Calculated properties

Formula	Case	Functional	Remark	ΔEr for forming the adsorbed products from the non-interacting reactants [eV]
O-Co(C5H5)*-modified a-Al2O3 (7.2 OH per square nanometre), the chemisorbed product of O-H* + CoCp2 → O-Co(C5H5)* + CpH	reaction Co(C5H5)* + H2 → CoH(C5H5)* + H* (with that H on an atom that held the fragment), 1.11 nm² periodic slab model	ωB97M-V//r2SCAN+rVV10	not checked against measurements; its electronic state is in doubt; one patch of a glass that a learned potential made; the precursor's own reaction is doubtful; the product is barely a minimum; the reference surface isn't in its lowest form; the slab has a lower form	0.35